Simulation summary

With PBE, we obtain for Al1 Ga3 N4 (space group No. 6) (-2.25% biaxial strain in the (001) plane, other dimensions held) an electron effective mass of 0.22 m_e. Calculations on FeCo2 (space group C2/m) (+0.75% uniaxial strain along [001]) with MEAM (force field) yield a strain energy per atom of 0.653 meV per atom and a uniaxial normal stress (compression negative) of 2.426 GPa.